First-principles data

Task: estimate the LDA (VWN) result for Y4CNS2 [P2/m, monoclinic].
Answer: computed band gap 0.0 eV

Q: What does GW (G0W0 from r2SCAN) give for PbCdK2O4 [P2/m, monoclinic]?
A: The computed band gap is 2.1 eV.

Q: What does PBEsol give for Li6PO5F [F-43m, cubic]?
A: The computed band gap is 5.3 eV.

Q: What does r2SCAN give for TaNbPt2Au8 [C2/m] (on the lattice of TaNbPt2Pd8)?
A: The computed band gap is 0.0 eV.

Task: estimate the HSE06 result for NiRhP [F-43m, cubic] (on the lattice of CuNiP).
Answer: computed band gap 0.0 eV

Task: estimate the PBEsol+DMFT result for Mg3RhAg2 [P4/mmm].
Answer: computed band gap 0.0 eV

Q: What does HISS give for Ti2HfN2 [Immm, orthorhombic] (at 5 GPa)?
A: The computed band gap is 0.0 eV.

Q: What does HISS+SOC give for LaSrS2F [P4/nmm, tetragonal]?
A: The computed band gap is 1.4 eV.